At the PBEsol level, Si substituting for Ni at the coincidence interface of NiAl(110) with Si-terminated 3C-SiC(111) (A = 1.16 nm² per solute, coincidence lattice of 10:14 surface meshes, azimuthal rotation 10.9°, SiC strained by 1.4% and -0.6%) (remark: the same calculation in r2SCAN missed its lab check; an idealized interface, with no sites tried inside the SiC; includes a transfer of charge that parted faces wouldn't have) shows a Rice-Wang change in work of separation per solute atom, solute on the SiC fracture surface (negative if embrittling) of -1.36 eV.